First-principles data

Compound & Symmetry & Case & Method & Remark & Result \\
\hline
InSb & Pmmn, no. 59 & +0.5% (100) biaxial strain & revPBE+D3(BJ) & - & DOS near EF (about ±0.2 eV) 0.573 states/eV per atom; Fermi velocity averaged over the Fermi surface 8.259 10⁵ m/s; strain energy 0.402 meV per atom; mean biaxial stress (tension positive) 0.405 GPa \\
ZrMoCN & P3m1, no. 156 & - & SCAN & - & DOS near EF (about ±0.2 eV) 0.708 states/eV per atom; Fermi velocity averaged over the Fermi surface 3.182 10⁵ m/s \\
D022-TiGa3 & I4/mmm & +0.8% biaxial strain in the (100) plane & DFT (LDA) & - & DOS near EF (about ±0.2 eV) 0.355 states/eV per atom; Fermi velocity averaged over the Fermi surface 5.556 10⁵ m/s \\
PdAuBi8 & C222, no. 21 & under biaxial strain of -3% in the (100) plane, other dimensions fixed & DFT (r2SCAN) & - & DOS near EF (about ±0.2 eV) 0.547 states/eV per atom; strain energy 23.79 meV per atom; mean biaxial stress (tension positive) -4.614 GPa \\
In2Te3 & - & 2D sheet, biaxial strain ε∥ = -2% & DFT (PBE) & - & DOS near EF (about ±0.2 eV) 0.387 states/eV per atom \\
alpha-Ti & P63/mmc, no. 194 & -2.4% (0001) biaxial strain & vdW-DF-C09 & - & DOS near EF (about ±0.2 eV) 1.026 states/eV per atom; Fermi velocity averaged over the Fermi surface 2.789 10⁵ m/s; strain energy 14.35 meV per atom; mean biaxial stress (tension positive) -5.646 GPa \\
Sn4SiC3 & Pmm2, no. 25 & under 1 GPa & DFT (LDA) & - & DOS near EF (about ±0.2 eV) 0.351 states/eV per atom \\
Cr3Si-type Nb3Sb & - & - & DFT (PBEsol) & doubtful & DOS near EF (about ±0.2 eV) 0.482 states/eV per atom \\
Mg2Bi & I4/mmm & - & DFT (LDA) & - & DOS near EF (about ±0.2 eV) 0.426 states/eV per atom; Fermi velocity averaged over the Fermi surface 10.13 10⁵ m/s; energy relative to the P6/mmm phase -89.60 meV per atom \\
SiS2 & P63/mmc, no. 194 & - & PBE+D3(BJ) & - & DOS near EF (about ±0.2 eV) 0.138 states/eV per atom; energy relative to the I-42d phase 475.8 meV per atom \\
AuCuSn2 & P-6m2, no. 187 & - & DFT (PBE) & - & DOS near EF (about ±0.2 eV) 0.359 states/eV per atom \\
Al2B2N3As & Amm2, no. 38 & - & DFT (PBEsol) & - & DOS near EF (about ±0.2 eV) 0.130 states/eV per atom \\
TiAlAs & Fdd2, no. 43 & +2.4% (001) biaxial strain & DFT (PBEsol) & - & DOS near EF (about ±0.2 eV) 0.374 states/eV per atom \\
ThCr2Si2-type KNi2Se2 & - & under 3 GPa & DFT (r2SCAN) & - & DOS near EF (about ±0.2 eV) 1.013 states/eV per atom \\
ZrNbO4 & P4/mmm, no. 123 & +0.8% strain applied along the [001] axis & DFT (PBE) & - & DOS near EF (about ±0.2 eV) 0.761 states/eV per atom; strain energy 0.820 meV per atom; σ (uniaxial, tension positive) 3.388 GPa \\
Na2MgHg & P63/mmc, no. 194 & - & DFT (PBEsol) & - & DOS near EF (about ±0.2 eV) 0.486 states/eV per atom \\